Simulation summary

| Formula | Space group | Method | Average volume per atom [Å³ per atom] |
|---|---|---|---|
| BaMg3 | Fm-3m | PET-MAD-S 1.6 (machine-learned potential) | 31.0 |